{"compound": "otherwise hydrogen-covered silicon (110) face", "system": "band of the antisymmetric deformation of SiH3 bonded to Ge (4 modes per cell) at the reacting site after the step Si2H6(g) → SiH3* + SiH3* (at two bonded surface atoms (bare Ge and bare Ge)), 1.3 nm² cell", "method": "r2SCAN+rVV10", "remark": "not checked against measurements; this method's intensities are noisy on Si and Ge, and weak ones by twofold or more; the product may have lower forms", "integrated IR absorption intensity per cell, polarised along the surface normal [km/mol]": 4.0}
{"compound": "a-SiO2 surface at a coverage of 4.1 OH/nm²", "system": "band of the O-H stretch of weakly hydrogen-bonded OH bonded to Si (one mode per cell) at the reacting site after the step O-H* + SiMe3Cl → O-SiMe2Cl* + CH4, 1.5 nm² cell", "method": "r2SCAN+rVV10", "remark": "not checked against measurements; one small patch, and a learned potential made the glass; the product may have lower forms", "integrated IR absorption intensity per cell, polarised along the surface normal [km/mol]": 12}